Crystal; Space group; Functional; Remark; Result
ordered Hf₀.₅Ti₀.₅S₂; No. 166; DFT (PBEsol); -; ΔH_f -1.18 eV atom⁻¹
ZrSi5N8; I-4; r2SCAN meta-GGA; doubtful; effective mass of electrons 1.13 m_e